Calculated properties

(0001) face of low quartz (α-SiO2), terminated by geminal silanols at 9.7 per nm², adsorbed product of the step O-H* + SiMe3(NMe2) → O-SiMe3* + HNMe2, θ = 0.70 nm⁻² by r2SCAN on r2SCAN+rVV10 geometries (remark: the product may have lower forms) -> adsorbate-induced VL shift vs. the surface before adsorption -0.35 eV
single S atom on freestanding graphene with a pore formed by removing one C₆ ring and replacing the 6 edge atoms with O by transition-state theory on rev-vdW-DF2 on r2SCAN+rVV10 geometries (remark: not checked against measurements; assumes that the spin changes freely; rough, by a factor of ten or more; no tunnelling) -> common logarithm of the rate per second of passage over the barrier through the sheet, from where it lands, at 25 °C -19.7, common logarithm of the rate per second of passage over the barrier through the sheet, from where it lands, at 400 °C -1.3
polar o-Hf0.5Zr0.5O2 co-doped on the cation sublattice with Y (6.25%) and Ta (6.25%), (001)-oriented film, ε = -2% (biaxial), one Hf14Zr14Y2Ta2O64 special quasirandom structure, monodomain, x1 along the long cell axis, x3 along P referenced to fluorite by DFT-r2SCAN (remark: not checked against measurements) -> elastic constant C44 92 GPa, elastic constant C55 98 GPa, elastic constant C66 145 GPa
O vacancy near the interface of monoclinic HfO2 with its (001) face on amorphous SiO2, 2.5 Å into the monoclinic HfO2 from interface 1, total charge +2, reaction: H in the O vacancy + H on a nearby anion → the vacancy + H2 by r2SCAN + harmonic transition-state theory (remark: one path at one site in one model; only H's modes are counted; no tunnelling; not checked against measurements) -> H/D KIE for the forward step at 125 °C 2.8, H/D KIE for the forward step at 400 °C 2.0, factor by which the reverse reaction is faster with hydrogen than with deuterium at 125 °C 2.4, factor by which the reverse reaction is faster with hydrogen than with deuterium at 400 °C 2.0
β-silicon nitride, C incorporated on the N sublattice, N site surrounded by 3 Si atoms averaging 1.74 Å away, m_tot(q = 0) = 1 μB, m_tot(q = -1) = 0 μB, q = 0 not in its ground-state configuration by HISS (remark: this method missed its lab check) -> (0/−) charge transition level above the VBM 2.56 eV, (0/−) charge transition level below the CBM 4.06 eV
gaseous ReF4, name: rhenium tetrafluoride by B2GP-PLYP-D3(BJ)//ωB97X-D3(BJ) (remark: not checked against measurements; a ground state's spin is unsure) -> adiabatic electron affinity EA_ad 3.08 eV, vertical detachment energy of the anion 3.22 eV
amorphous phase of InGaZnO4 (270 K/ps quench), O atom (bonded to 2 In and 1 Zn; 3.64 Å from the defect) at interstitial H (charge -1; as a hydroxyl; nearest metals Ga at 2.4 Å, In at 2.6 Å, In at 2.6 Å, Zn at 3.0 Å and Ga at 3.2 Å) by DFT-r2SCAN (remark: not checked against measurements; a learned potential made the glass; it may ionize in a larger cell; metals trap two of the electrons, and in HSE06 such forms are almost never as stable as charge +1; includes a lasting rearrangement of the glass; without the cell's charged background, about 0.2 eV higher per unit of positive charge; with the core hole its sign may differ) -> initial-state O 1s core-level shift (CLS) from the mean O binding energy in the defect-free film -0.29 eV, initial-state chemical shift of the O 1s XPS binding energy from the same atom's defect-free value 0.24 eV
the reaction MoO(PhMe)* → Mo(PhMe)* + O* on Mo(110) by rev-vdW-DF2 (remark: this method missed its lab check; the saddle has no imaginary mode on a rigid slab) -> forward activation barrier from the adsorbed reactant 0.78 eV
B-doped wurtzite AlN with B on 20.8% of cation sites, 0 GPa, Al38B10N48 quasirandom supercell, single configuration by r2SCAN+rVV10 (remark: this method missed its lab check) -> k_t² 2.4 %
step with initial state cyclo[C(C(CH2)(CH3))CHCHC(CH2)CHCH]* and final state cyclo[C(C(CH)(CH3))CHCHC(CH2)CHCH]* + H* on Ru (0001) by harmonic transition-state theory on r2SCAN+rVV10//rev-vdW-DF2 (remark: the same calculation in rev-vdW-DF2 missed its lab check on barriers) -> log10(k_f/s⁻¹) at 200 °C 8.5, log10(k_f/s⁻¹) at 300 °C 9.3, log10(k_f/s⁻¹) at 400 °C 9.9, log10 of the backward rate constant in site⁻¹ s⁻¹ at 300 °C and unit coverages 6.1
Ni-substituting P at the [001] symmetric tilt Σ5 (310) grain boundary in CsCl-type NiAl, one solute per 0.78 nm² of boundary area by DFT-PBEsol (remark: not checked against measurements) -> Rice-Wang ΔW_sep per solute, no solute migration to a better surface site after cleavage (< 0 embrittling) -1.11 eV
gas-phase reaction HfCl4 + cyclo[OSiH2OSiH2OSiH2] → Hf(OSiH2OSiH2OSiH2Cl)Cl3, second reactant: a molecular model of a siloxane ring of three Si; surface modeled: silica by PBE0-D3(BJ)//ωB97X-D3(BJ) (remark: not checked against measurements) -> H(TS) − H(separated reactants) at 298 K on the singlet (S = 0) surface 38.3 kJ/mol